hexagonal titanium diboride (TiB2) (P6/mmm), interstitial Sn diffusion / optB86b-vdW on r2SCAN geometries (remark: not checked against measurements; a lower path may be missing) / Em in the (001) plane: 3.47 eV / Em (3D), upper bound: 4.50 eV / migration barrier for purely interstitial diffusion, without occupying a host lattice site: 4.63 eV
hydroxylated m-HfO2(-111) with terminal and bridging OH coverages of 2.3 and 2.3 nm⁻², N atom (in C10H24N3W; bonded to C and W, and to Hf of the surface) of the adsorbed product of the step O-H* + W(NtBu)2(NMe2)2 → O-W(NtBu)2(NMe2)* + HNMe2, 0.76 nm⁻² coverage / r2SCAN ΔSCF on r2SCAN+rVV10 geometries (remark: not checked against measurements; the product may have lower forms) / core-level N 1s binding-energy shift (relative to N bonded to C and W in gaseous W(NtBu)2(NMe2)2): -0.21 eV / initial-state part of the N 1s shift (relative to N bonded to C and W in gaseous W(NtBu)2(NMe2)2): 0.82 eV / final-state (screening) part of the N 1s shift (relative to N bonded to C and W in gaseous W(NtBu)2(NMe2)2): -1.03 eV
gaseous SiCl(NH3), name: amminechlorosilicon / binary-encounter-Bethe (BEB) theory on G0W0 levels//ωB97X-D3(BJ) (remark: this method missed its lab check) / maximum of the total ionization cross section σ_ion(E) for electron collisions: 11.6 Å²
rutile SnO2 (P42/mnm), Al on Sn's site next to F on O's site, charge +1, spin 1/2, about Cs symmetry, nucleus: Sn with 6 O at 2.03 to 2.24 Å, 2.24 Å from the atom with the most spin / HSE06 / spin density integrated over the atom's Voronoi cell: -0.006 electrons / atomic s spin population ρs (PAW sphere): -0.002 electrons / l = 1 component of the spin population in the atom's PAW sphere: -0.005 electrons / d-projected spin magnetization within the atom's PAW sphere: -0.003 electrons / f-orbital spin population in the atom's PAW sphere: 0.001 electrons